Calculated properties

- Na₃TeF (No. 221), uniaxially strained by +2.4% along [111]: HSE06+BSE n at 589 nm including e–h interaction 2.411
- orthorhombic zinc germanium nitride (No. 33): HSE06+BSE n at 589 nm including e–h interaction 2.453 [lab value: ZnGeN2 (Pna21): refractive index 2.46 (film, at 632.8 nm, along c, ellipsometry)]